DFT results

Within PBE0-D3(BJ) on r²SCAN+rVV10 geometries, one N2 molecule in porous organosilicate glass (SiCOH) with a CH3:Si ratio of 2:3 (Si₂₇C₁₈O₄₅H₅₄ model) (remark: not checked against measurements; the glass is a bond-switching model) is found to have a solution energy at the most stable site (relative to the free gas, negative if bound, median of 5 cells) of -0.21 eV.
CH3CH(CH3)CH(CH3)CH3 adsorbed on Ru(0001) was studied in optB88-vdW//rev-vdW-DF2 (remark: the same calculation in rev-vdW-DF2 missed its lab check on binding energies), where its Gibbs adsorption energy within the harmonic approximation at 200 °C and 10 Pa equals 0.32 eV, its Gibbs adsorption energy within the harmonic approximation at 300 °C and 10 Pa equals 0.56 eV and its Gibbs adsorption energy within the harmonic approximation at 400 °C and 10 Pa equals 0.80 eV.
the dissociation of adsorbed CH₂CHCCH into adsorbed CH₂CHCC and H on the Al/Ir-terminated IrAl(110) surface was studied in rev-vdW-DF2, where its stretched C-H bond length in the TS geometry (bond breaking) equals 1.44 Å, its abs(ν_imag) at the TS, rigid slab equals 778 1/cm, its net Bader charge of the adsorbate at the transition state equals -0.72 e and its ZPE correction to Ea,fwd equals -0.16 eV.
Within DFT (r2SCAN), the Σ11 (441)/(-2-25)[1-10] asymmetric tilt grain boundary in CsCl-type NiAl is found to have a largest cavity radius, center to nearest nucleus of 1.96 Å.
Within transition-state theory on rev-vdW-DF2//r²SCAN+rVV10, the reaction O-H* + Hf(MeCp)2Me2 → O-Hf(MeCp)2Me* + CH4 (Hf(MeCp)2Me2 = dimethylbis(methylcyclopentadienyl)hafnium) on OH-terminated amorphous SiO₂ (4.1 OH nm⁻²) (lateral cell area 1.45 nm², under 10 Pa of gas) (remark: this method missed its lab check on sticking probabilities; one patch of a glass that a learned potential made; the slab has a lower form) is found to have a log10 of the net rate per site in s⁻¹ at 150 °C, ignoring competing reactions of 2.7, a log10 of the net rate per site in s⁻¹ at 250 °C, ignoring competing reactions of 1.8, a log10 of the net rate per site in s⁻¹ at 350 °C, ignoring competing reactions of 1.1 and a log10 of the net rate per site in s⁻¹ at 450 °C, ignoring competing reactions of 0.7.
Within ωB97M-V/SMD//B3LYP-D4, the aqueous cleavage of the Si-O bond of Si(OCH3)2(CH=CH2)-OCH3 by acid hydrolysis with H3O⁺ (with 3 extra explicit water molecules and 1 M etchant, via an associative route) (remark: this method missed its lab check; probably too high, as the hydronium must stay beside the bond) is found to have a gas-phase electronic energy component of the Gibbs free energy of activation at 25 °C of -48.6 kJ/mol, a continuum solvation component of the Gibbs free energy barrier at 25 °C of 57.2 kJ/mol, a zero-point component ΔE_ZPE of the Gibbs activation energy at 25 °C of 10.2 kJ/mol, a thermal enthalpy contribution to the Gibbs free energy of activation at 25 °C of -2.9 kJ/mol and an activation entropy term −TΔS‡ at 25 °C of 61.0 kJ/mol.
Within scalar-relativistic r²SCAN, the neon–phosphorus neutral-atom pair in isolation (different orbitals for different spins, lowest state found) is found to have a mean-square total spin ⟨S²⟩ at a distance of 0.8 Å of 0.76, a mean-square total spin ⟨S²⟩ at a distance of 0.9 Å of 0.76, a mean-square total spin ⟨S²⟩ at a distance of 1 Å of 0.76, a mean-square total spin ⟨S²⟩ at a distance of 1.1 Å of 0.76, a mean-square total spin ⟨S²⟩ at a distance of 1.2 Å of 0.76 and a mean-square total spin ⟨S²⟩ at a distance of 1.3 Å of 0.76.
Within HSE06 ΔSCF on r²SCAN geometries, an O atom (of a hydroxyl; neighbours Ga at 1.86 Å (which has 4 O); H at 0.974 Å; 0.97 Å from the defect) at interstitial H (charge -1; as a hydroxyl; nearest metals Ga at 2.2 Å, Ga at 2.3 Å, Ga at 2.6 Å, Zn at 2.7 Å and Ga at 2.8 Å) in InGaZnO₄ (amorphous, quench rate = 270 K/ps) (remark: a learned potential made the glass; metals trap two of the electrons, and in HSE06 such forms are almost never as stable as charge +1; includes a lasting rearrangement of the glass; without the cell's charged background, about 0.2 eV higher per unit of positive charge) is found to have an O 1s core-level shift (CLS) from the mean O binding energy in the pristine film of 1.01 eV.
Within rev-vdW-DF2, the reaction 4 MoOCl3(g) + 4 CO(g) → Mo(s) + 3 MoCl4(g) + 4 CO2(g) (remark: this method missed its lab check, putting depositions too far uphill) is found to have a ΔE_elec of reaction of -2.79 eV, a Gibbs reaction energy at 200 °C, all gases at 1 bar each of -1.04 eV, a Gibbs reaction energy at 300 °C, all gases at 1 bar each of -0.73 eV and a Gibbs reaction energy at 400 °C, all gases at 1 bar each of -0.43 eV.
Within r²SCAN+rVV10, amine-functionalized monoclinic HfO₂(001) with 3.8 NH₂/nm² and 3.8 OH/nm², both in bridging sites, after HF adsorption at 3.8 molecules/nm² (1.05 nm² slab cell) (remark: a rebuilt layer, which a real surface needn't reach; the starting surface has a lower form) is found to have an initial-state mean Bader charge of the surface hafnium atoms that go on to bond 1 added F of 2.68 e, a mean QTAIM (Bader) atomic charge of surface Hf in the modified surface, 1 added F attached of 2.73 e, a mean length of the intact back bonds to N, O before the modification (surface Hf bonded to 1 F of the added atoms) of 2.130 Å and a mean length of the intact back bonds to N, O after the modification (surface Hf bonded to 1 F of the added atoms) of 2.143 Å.
The reaction Ge2H6(g) + H* → GeH3* + GeH4(g) (exchange with a surface group; the molecule's Ge atom gives one of its own H atoms to the leaving group, and takes the surface's) at a surface Si atom on Si(111):H (in-plane supercell area 1.15 nm²) was studied in rev-vdW-DF2//r²SCAN+rVV10 (remark: not checked against measurements), where its E_ads of the unreacted molecule (negative = bound) equals -0.23 eV, its energy of reaction between isolated reactants and isolated products equals -0.18 eV, its reaction energy to the adsorbed product state, referenced to the separated reactants, before desorption equals -0.35 eV and its E_des of the gaseous product equals 0.17 eV.
Within ωB97X-D3(BJ), the gas-phase ligand substitution of AlF₃ with SiH₃N(CH₃)₂, giving Al(N(CH₃)₂)F₂ and releasing SiH₃F is found to have a length of the first reactant's aluminum–fluorine bond undergoing reaction of 1.64 Å, a BO_Mayer(Al–F) of the reacting bond in reactant 1 of 1.15, a q(Al) (Hirshfeld, reactant 1) of 0.86 e, a r(Si-N) for the reacting bond of reactant 2 of 1.72 Å, a Mayer bond order of the reacting Si-N bond in the second reactant of 1.11 and a Hirshfeld charge at the Si center of the second reactant of 0.34 e.
gaseous Cu(acac)(C2H4)⁺ (doublet, cation of: (acetylacetonato)(ethylene)copper) was studied in ωB97X-D3(BJ), where its E_ZPE equals 4.498 eV.
Cu on B's site in ZrB2 (space group P6/mmm) was studied in RPBE on r²SCAN geometries (remark: not checked against measurements; may not be converged with the cell's size), where its E_sol(Cu), μ_Cu = E_bulk(Cu), μ_B = E_bulk(B) equals 2.51 eV.
Within PBEsol ΔSCF on HSE06 geometries, an O atom (bonded to 1 H at 0.99 Å, 1 Ga at 1.96 Å and 1 Zn at 2.21 Å; bonded to the added H; 4.0 Å into the amorphous InGa3Zn2O8 from the interface) at W on Ga's site with added H (charge +3; spin moment 1 μB; 2.7 Å into the amorphous InGa3Zn2O8 from the interface) in a stack of a-Al₂O₃/a-InGa₃Zn₂O₈ stack (remark: atoms' shifts narrowly missed their lab check; one small model of the interface; the mean of any spin-split line; includes a wider rearrangement of the stack; a lower structure may be missing) is found to have a ΔEB(O 1s) referenced to the average line position inside the a-InGa₃Zn₂O₈ layer without the defect of 1.53 eV.
the reaction AlH2F* → AlHF* + H* on Rh(111) was studied in harmonic transition-state theory on r²SCAN+rVV10//rev-vdW-DF2 (remark: the same calculation in rev-vdW-DF2 missed its lab check on barriers; the slab's lower magnetic state isn't used), where its reactive sticking coefficient at 300 °C (log10) equals 0.0.
A surface Ir atom (bonded to 9 Ir, and to O of the adsorbate; level with the adsorbate-free surface's top heavy atom) beside intact adsorbed H2O2 on bare Ir(111) slab (adsorbed at a surface density of 0.98 × 10¹⁴ per cm²) was studied in r²SCAN on r²SCAN+rVV10 geometries (remark: at best metastable, as a reacted form is lower), where its net Bader charge of the iridium atom in the ground state equals 0.10 e and its Bader charge on Ir in the core-hole state, including the charge of the hole equals -0.06 e.
Within HSE06+rVV10 on r²SCAN+rVV10 geometries, isolated aluminum atom on a free-standing hexagonal BN monolayer with a quadruple vacancy, formed by removing one B atom and the three atoms bonded to it (remark: not checked against measurements) is found to have a cross-layer diffusion barrier starting at the landing site of 1.78 eV.
Within rev-vdW-DF2, the band of the torsion of SiH bonded to Ge (mixed with the bend of H bonded to Ge and Si; one mode per cell) at the reacting site after the step SiH3* → SiH* + H2(g) (at two bonded surface atoms (Ge-SiH3 and Ge-H)) on otherwise hydrogen-covered germanium (110) face (1.4 nm² per periodic cell) (remark: not checked against measurements; the product may have lower forms) is found to have an absolute IR intensity A per cell (E-field perpendicular to the surface) of 0.3 km/mol.
Within DFT (r2SCAN), a Ga atom (neighbours O at 1.82, 1.83, 1.87 and 1.88 Å; nearest metal Ga at 2.97 Å; 4.37 Å from the defect) at an O vacancy (charge +1; the missing O was bonded to 3 Ga; nearest metals Ga at 1.8 Å, Ga at 1.9 Å, Ga at 2.9 Å, Zn at 3.7 Å and Ga at 3.7 Å) in amorphous Ga-Zn oxide (Ga:Zn = 5:1) (remark: a learned potential made the glass; this form is never the stable one in HSE06) is found to have a local s spin magnetization inside the PAW sphere of 0.003 electrons, a p-projected spin density integrated over the atomic PAW sphere of 0.003 electrons and a spin-up minus spin-down d occupation in the atom's PAW sphere of 0.001 electrons.
Within r²SCAN-D4//ωB97X-D3(BJ), the gas-phase dissociative ionization e⁻ + TeHMe → TeMe + H⁺ + 2 e⁻ (remark: not checked against measurements) is found to have a thermodynamic energy threshold E_thr at 0 K of 16.25 eV.
Within r²SCAN+rVV10, monoclinic Hf₀.₅Zr₀.₅O₂, space group P21/c, doped with scandium (6.25% of cation sites) and containing 1.56% compensating oxygen vacancies (film constrained in plane to the (111) net of the polar phase, biaxially strained by +1%, own lowest-energy orientation, alloy modeled by one Hf₁₅Zr₁₅Sc₂O₆₃ SQS) (remark: not checked against measurements) is found to have a mean strain-clamped static permittivity, electronic plus ionic of 19.4, a zero-frequency out-of-plane permittivity, strain-clamped, with long axis roughly 55° and twofold axis roughly 55° from the film normal and the normal in the obtuse monoclinic angle of 20.3, an average high-frequency dielectric constant ε∞ of 4.86, a smallest principal static relative permittivity, strain-clamped of 17.3, a second-largest principal static permittivity at constant strain of 20.0 and a largest eigenvalue of the static dielectric tensor at fixed strain of 21.0.
adsorbed W(CO)₆ on bare Cu(111) (adsorbed without dissociation, 1.14/nm²) was studied in r²SCAN+rVV10 (remark: at best metastable, as a reacted form is lower in r2SCAN+rVV10), where its E_def,surf equals 0.11 eV, its energy cost of distorting the adsorbate from its free geometry to its adsorbed geometry equals 1.71 eV, its interaction energy between the deformed adsorbate and the deformed surface equals -2.34 eV and its Ec^nl contribution to E_ads equals -0.82 eV.
C on Si's site near the interface of SiO2 on the polar faces of 4H-SiC (1.4 Å into the 4H-SiC from interface 2, the C face, (000-1), of 4H-SiC against SiO2, at a site bonded to 4 C) was studied in hybrid DFT (HSE06) (remark: one site in one model; this method missed its lab check), where its A_iso(C-13) at the site of maximum spin density, q = +1 equals 102.2 MHz.
Within r²SCAN with semicore states, a Zn atom (bonded to 4 O at 1.97 to 2.06 Å) in amorphous GaZnO_x (Ga/Zn = 1/2) (quenched sample no. 2, free of defects) (remark: such values missed their lab check; a learned potential made the glass) is found to have a zinc-67 quadrupolar coupling C_Q of 17.3 MHz.
Within ωB97M-V/SMD//B3LYP-D4 with no outer waters, the aqueous conversion of [Sr(C2H4NO2)(H2O)7]⁺ (dodecahedral, singlet, ligand bound by 1 carboxyl O) to [Sr(C2H4NO2)(H2O)5]⁺ (pentagonal bipyramidal, singlet, ligand bound by 1 amine N and 1 carboxyl O) (balanced by liquid water; ligand, in any protonation state: glycinate) (remark: not checked against measurements) is found to have a standard Gibbs energy change at 25 °C of 4.1 kJ/mol.
Within ωB97M-V//r²SCAN+rVV10, the etch step *TiCl3 + HCl(g) → *TiCl3-Cl + H (on 1 O) (HCl splitting its H-Cl bond; once the site has reacted with 3 HCl) on pristine (101) facet of anatase TiO₂ (1.16 nm² slab cell) (remark: not checked against measurements; other bonds change too) is found to have a ΔE of the same dissociation (separated reactants → most stable product found, not necessarily bonded as written) of -0.93 eV.
Within PBEsol ΔSCF on r²SCAN+rVV10 geometries, an O atom (in CH2O; bonded to C, and to Si of the surface; accepting an H bond from N) of reacted HCHO (turned into CH4NO (with NH2 from the slab, on Si)) on β-Si3N4(0001) with 6.0 NH2 and 6.0 NH per nm² (coverage 0.67 per nm²) (remark: not checked against measurements; other products may be lower) is found to have a chemical shift ΔEb of the oxygen 1s binding energy relative to oxygen bonded to carbon in HCHO vapour of -3.97 eV.
An In atom (bonded to 5 O; to 6 O without the defect; 2.26 Å from the defect) at an O vacancy (charge +2; the missing O was bonded to 3 In; nearest metals In at 2.3 Å, In at 2.5 Å, In at 3.0 Å, In at 3.2 Å and In at 3.5 Å) in amorphous 10:1:1 indium-gallium-zinc oxide was studied in HSE06 on r²SCAN geometries (remark: such values missed their lab check, which had only other elements; a learned potential made the glass), where its ¹¹⁵In quadrupole coupling C_Q (eQV_zz/h) equals -238 MHz.
Tetrakis(dimethylamido)hafnium adsorbed on bare W(110) (1.13 nm² cell) was studied in r²SCAN+rVV10, where its non-dissociative adsorption energy (negative if bound) equals -4.02 eV.
Within rev-vdW-DF2, Ni substituting for Mo in free-standing monolayer 2H-MoSe₂ (remark: a lower bound, as the guest's own compounds aren't counted; not checked against measurements) is found to have a formation energy at q = 0 under molybdenum-rich conditions with face-centered cubic nickel as the Ni source of 3.72 eV and a formation energy at q = 0 under selenium-rich conditions with face-centered cubic nickel as the Ni source of 1.87 eV.
polar o-Hf₀.₅Zr₀.₅O₂ with 9.38% of the cations replaced by Pb and 4.69% of the O sites left vacant as compensation (fully relaxed, single Zr₁₅Hf₁₄Pb₃O₆₁ SQS) was studied in r²SCAN+rVV10 (remark: not checked against measurements), where its average high-frequency dielectric constant ε∞ equals 5.06.